{"compound": "Y2(O2)3", "space_group": "R-3c", "method": "r2SCAN meta-GGA", "strain ε of the best symmetry-retaining coincidence lattice with Si(111) [%]": 16.4, "area of the smallest cell lattice-matched to silicon (111) to within 2% [Å²]": 116, "lattice mismatch strain with Si(111) for the best simple match that retains symmetry [%]": 16.4, "lattice mismatch strain with Si(111) at the best simple match [%]": 16.4}